Computed values

1. amorphous InGaZnO4, Zn atom (neighbours O at 1.89, 1.95 and 1.99 Å; nearest metal Zn at 2.89 Å; 2.05 Å from the defect) at an O vacancy holding one H (charge 0; as H on metal; the missing O was bonded to 1 In, 1 Ga and 1 Zn; nearest metals In at 1.9 Å, Zn at 2.0 Å, Ga at 2.3 Å, In at 2.8 Å and In at 3.5 Å): r²SCAN (remark: not checked against measurements; a learned potential made the glass; it may ionize in a larger cell; the isotropic part lacks core polarization; this form is never the stable one in HSE06) A_iso(⁶⁷Zn) 143 MHz, ⁶⁷Zn HFC tensor principal value of least magnitude 135 MHz, ⁶⁷Zn hyperfine principal value (intermediate in magnitude) 140 MHz, ⁶⁷Zn hyperfine coupling Azz (largest-magnitude principal value) 153 MHz